Formula, Symmetry, System, Functional, Remark, Result
triclinic Mg2Cd2Zn2SeS5, P1, -, r2SCAN+D3(BJ), -, direction-averaged optical dielectric constant 4.941; n_∞ (orientational average) 2.223
tetragonal BaGaAlSe4, P4/nbm, -, GGA-PBEsol, -, direction-averaged optical dielectric constant 5.998; n_∞ (orientational average) 2.449
monoclinic Ca4PBiCl2, P2/m, -, r2SCAN+D3(BJ)-ATM, doubtful, direction-averaged optical dielectric constant 5.864; n_∞ (orientational average) 2.422
Zn4SeTe3, Amm2, -, GGA-PBEsol, doubtful, direction-averaged optical dielectric constant 8.868; average κ_L at room temperature 11.20 W/m·K; directionally averaged lattice thermal conductivity at room temperature without isotope scattering 11.57 W/m·K; n_∞ (orientational average) 2.978
Rb2PdCdHgCl8, Cm, -, r2SCAN+D3(BJ)-ATM, -, direction-averaged optical dielectric constant 3.326; n_∞ (orientational average) 1.824
rhombohedral Sr3V2O8, R-3m, "biaxial ε_∥ = -3.6%, (0001) plane", r²SCAN, -, direction-averaged optical dielectric constant 3.704; n_∞ (orientational average) 1.925; optical anisotropy Δn (n_e − n_o) 0.008
LiO, C2/m, -, r²SCAN, -, direction-averaged optical dielectric constant 2.679; n_∞ (orientational average) 1.637
tetragonal MgPbP2, I-42d, -, GAM, doubtful, direction-averaged optical dielectric constant 11.19; n_∞ (orientational average) 3.345
orthorhombic K3RbPd2H4, Amm2, -, GGA-PBEsol, doubtful, direction-averaged optical dielectric constant 5.780; n_∞ (orientational average) 2.404
rhombohedral SrCaBiSbO6, R3, -, GGA-PBEsol, -, direction-averaged optical dielectric constant 5.074; n_∞ (orientational average) 2.252; optical anisotropy Δn (n_e − n_o) -0.111
Sr2SnS3, C2/c, -, r²SCAN, -, direction-averaged optical dielectric constant 6.191; n_∞ (orientational average) 2.488
orthorhombic KCd2InSe2S2, Fmm2, -, GGA-PBEsol, doubtful, direction-averaged optical dielectric constant 6.221; n_∞ (orientational average) 2.494